{"compound": "Cu4PbSiS4Se2", "space_group": "Cm", "system": "-3.6% (001) biaxial strain", "method": "DFT-PBEsol", "computed band gap [eV]": 0.00}
{"compound": "MoW2S4Se2", "space_group": "P-3m1", "method": "r2SCAN+rVV10", "formation energy [eV per atom]": -0.58}
{"compound": "C6H16ClIN2Zn", "space_group": "C2/c", "system": "at 2 GPa", "method": "r2SCAN+D4", "computed smallest direct gap [eV]": 5.250}
{"compound": "Nb2Ag", "space_group": "I4/mmm", "method": "MACE-MPA-0 (machine-learned potential)", "formation energy [eV per atom]": 0.09}
{"compound": "Ti3Pt", "space_group": "Cmcm", "method": "DFT-PBEsol", "density of states within about 0.2 eV of the Fermi level [states/eV per atom]": 1.171, "shear modulus (Hill average) [GPa]": 28.80, "Young's modulus (Hill average) [GPa]": 80.70, "Poisson's ratio (Hill average)": 0.401, "longitudinal speed of sound in a polycrystal [km/s]": 4.499, "transverse speed of sound in a polycrystal [km/s]": 1.830}
{"compound": "Zn3MgO", "space_group": "Pm-3m", "method": "DFT-PBEsol", "formation energy [eV per atom]": -0.10}
{"compound": "VZnHgGa", "space_group": "I4/mmm", "method": "vdW-DF-cx", "remark": "doubtful: it includes the strain energy of another functional's geometry", "formation energy [eV per atom]": -0.16}
{"compound": "CoIrGe2", "space_group": "P21", "system": "+1.6% uniaxial strain along [001]", "method": "optB88-vdW", "density of states within about 0.2 eV of the Fermi level [states/eV per atom]": 0.375}
{"compound": "Ba3Nb2TiO9", "space_group": "P-3m1", "system": "at 5 GPa", "method": "DFT-HSE06", "computed band gap [eV]": 0.00}
{"compound": "SrGe3Te4", "space_group": "Pm", "method": "SCAN0", "computed smallest direct gap [eV]": 1.649, "median energy of the optical transitions [eV]": 3.688}
{"compound": "YFeIrSi2", "space_group": "I-4m2", "system": "+1% (001) biaxial strain", "method": "DFT-HSE06", "volume [Å³ per atom]": 15.7}
{"compound": "La2Ni3ZnSb4", "space_group": "P-4m2", "method": "PET-OMat-S (machine-learned potential)", "volume [Å³ per atom]": 21.2}
{"compound": "LiVNO", "space_group": "Pmmn", "method": "DFT-r2SCAN", "volume [Å³ per atom]": 8.3}
{"compound": "cubic lanthanum gallate", "method": "DFT-HSE06", "computed smallest direct gap [eV]": 5.016, "lab value": "LaGaO3 (orthorhombic perovskite, Pnma): band gap 4.4 eV"}
{"compound": "TiSn3S2Se4Te2", "space_group": "P3m1", "method": "HSE06+D3(BJ)", "computed band gap [eV]": 0.00}
{"compound": "calcium nitride", "space_group": "P-3m1", "method": "DFT (LDA)", "computed smallest direct gap [eV]": 2.050, "lab value": "Ca3N2 (α, anti-bixbyite, Ia-3): band gap 1.55 eV"}